{"formula": "w-ZnO:Cd with Cd at 8.33% of cation sites", "case": "(0001) film, -1% epitaxial strain, one Zn₄₄Cd₄O₄₈ SQS supercell, single-domain state", "xc": "PBEsol", "remark": "not checked against measurements; the gap is narrow, which makes responses unsure", "elastic constant C11 [GPa]": 195, "elastic constant C12 [GPa]": 125, "elastic constant C13 [GPa]": 113, "elastic constant C33 [GPa]": 223, "elastic constant C44 [GPa]": 32}
{"formula": "InGaZnO₄", "sg": "P2/m", "case": "pair made of oxygen-site nitrogen and oxygen-site nitrogen, Ga and Zn ordered in rows, charge -1, spin 1/2, on the O site with 2 Ga and 2 Zn at a mean 2.03 Å and the O site with 2 Ga and 2 Zn at a mean 2.03 Å, about C1 symmetry, nucleus: Zn with 1 N at 1.98 Å and 3 O at 1.98 to 2.01 Å, 1.98 Å from the atom with the most spin", "xc": "DD-PBE0 on HSE06 geometries", "remark": "the isotropic part lacks core polarization", "isotropic ⁶⁷Zn hyperfine coupling a [MHz]": -23.7, "axial ⁶⁷Zn hyperfine coupling b (A∥ = a + 2b) [MHz]": -1.38}